Calculations on tetragonal Nb3As (P42/n) with r2SCAN yield an electrons per atom (filled shells, Nb 4d) of 4.3, a band centre from the Fermi level (filled shells, Nb 4d) of -2.22 eV, an electrons per atom (filled shells, As 4s) of 1.4, a band centre from the Fermi level (filled shells, As 4s) of -12.56 eV, an electrons per atom (filled shells, As 4p) of 3.5 and a band centre from the Fermi level (filled shells, As 4p) of -4.87 eV. With r2SCAN with spin–orbit coupling, we obtain for C10H13ClN4O5S2 (P-1) a valence spin splitting of 0.00 meV, a valence spin splitting coefficient α of 0.00 eV Å, a conduction spin splitting of 0.00 meV and a conduction spin splitting coefficient α of 0.00 eV Å. With r2SCAN, we obtain for orthorhombic SrIrZn (Imma) an interband ε2 (3 eV) of 9.6 and an interband ε2 (5 eV) of 5.5. Calculations on orthorhombic Ta2Pd8Al (Immm) with r2SCAN yield a plasma frequency of 3.15 eV, a rms Fermi velocity of 4.09 ×10⁵ m/s, a resistivity times mean free path of 22.4 ×10⁻¹⁶ Ω m², a lowest plasma frequency of 1.85 eV, a highest plasma frequency of 3.66 eV and a resistivity times mean free path along best axis of 16.6 ×10⁻¹⁶ Ω m². Calculations on hexagonal Ti6BSe2 (P-62m) with r2SCAN yield a states at the Fermi level per eV per atom of its element (Ti 3d) of 1.05, a states at the Fermi level per eV per atom of its element (B 2p) of 0.11 and a states at the Fermi level per eV per atom of its element (Se 4p) of 0.053. With r2SCAN, we obtain for SrCa2Pt9 (R-3m) a plasma frequency of 3.57 eV, a rms Fermi velocity of 4.42 ×10⁵ m/s, a resistivity times mean free path of 18.6 ×10⁻¹⁶ Ω m², a lowest plasma frequency of 2.27 eV, a highest plasma frequency of 4.07 eV and a resistivity times mean free path along best axis of 14.7 ×10⁻¹⁶ Ω m². Calculations on MgIrAgZn (F-43m) with r2SCAN yield a volume of 15.1 Å³/atom. Calculations on orthorhombic La4AsP2S (Imma) with r2SCAN+rVV10 yield a mean Bader basin volume (La) of 22.6 Å³, a mean Bader basin volume (As) of 34.5 Å³, a mean Bader basin volume (P) of 32.5 Å³ and a mean Bader basin volume (S) of 30.3 Å³. Calculations on tetragonal Ca2NiO4 (I4/mmm) with r2SCAN+U yield an electrons per atom (filled shells, Ni 3d) of 8.0, a band centre from the Fermi level (filled shells, Ni 3d) of -3.77 eV, an electrons per atom (filled shells, O 2p) of 5.1 and a band centre from the Fermi level (filled shells, O 2p) of -2.05 eV. Calculations on Mg14ZnSn (Amm2) with r2SCAN yield an absorption of a small sphere in water (400 to 700 nm) of 5.2 μm²/μm³ and an absorption of a small sphere in water (700 to 1350 nm) of 1.3 μm²/μm³. Experiment gives ScPO4 (pretulite, I41/amd) a density of 3.71 g/cm³ (calculated from X-ray cell). Calculations on hexagonal scandium orthophosphate (P6422) with r2SCAN yield a density of 2.17 g/cm³. With HSE06, we obtain for rhombohedral Cs2Sr(SeO3)2 (R-3m) a computed band gap of 5.74 eV. With r2SCAN, we obtain for orthorhombic Y12Co5In (Immm) a shear modulus of 30.7 GPa, a Young's modulus of 77.6 GPa, a Poisson ratio of 0.27, a density of 5.47 g/cm³, a hydrostatic bulk modulus of 55.0 GPa and a universal anisotropy index of 0.08. With r2SCAN+U, we obtain for orthorhombic BiCrNbO6 (Cmm2) a mean Bader charge (Bi) of 2.33 e, a mean Bader charge (Cr) of 1.94 e, a mean Bader charge (Nb) of 2.86 e and a mean Bader charge (O) of -1.19 e. With r2SCAN, we obtain for triclinic TlSi3BO8 (P-1) a distance to the next valence band of 0.04 eV. Calculations on orthorhombic Ag3FeF7 (Cmmm) with r2SCAN+U yield a nearest neighbours (Fe–F) of 1.92 Å and a nearest neighbours (Ag–F) of 2.17 Å.